Task: estimate the r2SCAN result for AsNaTe2(110) surface (I4_1md, No. 109).
Answer: γ_surf 0.19 J/m²

Task: estimate the r2SCAN result for Mn3Ni2Zn(10-13) surface (P-3m1, No. 164).
Answer: γ_surf 1.84 J/m²

Q: What does r2SCAN give for Ba2Pd(331) surface (Fd-3m, No. 227)?
A: The γ_surf is 0.43 J/m².

Task: estimate the PBEsol result for the (110) surface of Sc2HfAu6 (I4/mmm).
Answer: γ_surf 1.34 J/m²

Task: estimate the r²SCAN+rVV10 result for Ga2Se2Si3(0001) surface (P-3m1, No. 164).
Answer: γ_surf 0.13 J/m²

Task: estimate the r2SCAN result for GeLiSc(11-20) surface (P-62m, No. 189).
Answer: γ_surf 1.39 J/m²

Task: estimate the r²SCAN+rVV10 result for Co2SnTeTi2(103) surface (I-42d, No. 122) (spin-unpolarized).
Answer: γ_surf 2.22 J/m²

Task: estimate the r2SCAN result for Na2P3Pd5(201) surface (C2/c, No. 15).
Answer: γ_surf 0.73 J/m²

Q: What does r²SCAN+D3 give for Be3F8LiNO(10-11) surface (R3, No. 146) (remark: may be polar)?
A: The γ_surf is 0.33 J/m².

Q: What does r2SCAN give for Cu3S2Se2(111) surface (I2_13, No. 199)?
A: The γ_surf is 0.05 J/m².

Q: What does r²SCAN+rVV10 give for PtS4Se4Sn3(01-18) surface (P-3m1, No. 164)?
A: The γ_surf is 0.60 J/m².

Q: What does r²SCAN+rVV10 give for cubic antiperovskite OSiSr3(100) surface (Pm-3m, No. 221)?
A: The γ_surf is 0.96 J/m².

Task: estimate the r²SCAN+rVV10 result for Ag2AsCuS2Se2(010) surface (Pmn2_1, No. 31).
Answer: γ_surf 0.34 J/m²

Q: What does r2SCAN give for NiRh2Y3(230) surface (Pnma, No. 62) (spin-unpolarized)?
A: The γ_surf is 1.20 J/m².

Task: estimate the r2SCAN result for Al3AsBiGa2Sb3(02-1) surface (P1, No. 1).
Answer: γ_surf 0.60 J/m²

Task: estimate the r2SCAN result for LaPb2Se5SnTl(0001) surface (R3m, No. 160).
Answer: γ_surf 0.22 J/m²

Q: What does r2SCAN give for AlLaO3(100) surface (I4/mcm, No. 140)?
A: The γ_surf is 1.50 J/m².

Q: What does r2SCAN give for CsI3Sr(131) surface (Cmcm, No. 63)?
A: The γ_surf is 0.19 J/m².

Q: What does r²SCAN+rVV10 give for ordered CdSnSb0.5P1.5(100) surface (C2, No. 5)?
A: The γ_surf is 0.71 J/m².

Task: estimate the r2SCAN result for CaNi2Si2(103) surface (I4/mmm, No. 139) (spin-unpolarized).
Answer: γ_surf 1.28 J/m²

Task: estimate the r2SCAN result for the (10-12) surface of ScWC2 (P63/mmc) (another cut).
Answer: γ_surf 2.21 J/m²

Task: estimate the r2SCAN result for ordered Hf0.5Ti0.5O2(100) surface (Pca2_1, No. 29).
Answer: γ_surf 1.27 J/m²

Task: estimate the r2SCAN result for Al3Hf2Ir(010) surface (Ama2, No. 40).
Answer: γ_surf 2.02 J/m²

Task: estimate the r2SCAN result for Cd3GeNa2Se3Te3(110) surface (P1, No. 1).
Answer: γ_surf 0.25 J/m²

Q: What does r2SCAN give for O2PtSr(210) surface (Pmmm, No. 47)?
A: The γ_surf is 0.66 J/m².

Q: What does r2SCAN give for Fe8Sn(11-23) surface (R-3, No. 148)?
A: The γ_surf is 2.08 J/m².

Q: What does r2SCAN give for V2W(210) surface (Fd-3m, No. 227)?
A: The γ_surf is 3.37 J/m².

Task: estimate the r2SCAN result for AgBiO6Ti2(10-11) surface (R3, No. 146).
Answer: γ_surf 0.78 J/m²

Q: What does r2SCAN give for B2FeNi(102) surface (P2_1/m, No. 11)?
A: The γ_surf is 2.30 J/m².

Task: estimate the PBEsol result for the (110) surface of Y5GeS4 (I4/m).
Answer: γ_surf 0.99 J/m²

Task: estimate the r2SCAN result for the (11-20) surface of La2YMg2 (R-3m).
Answer: γ_surf 0.86 J/m²

Q: What does PBEsol give for the (10-10) surface of MoZn2 (P63/mmc) (another cut)?
A: The γ_surf is 2.19 J/m².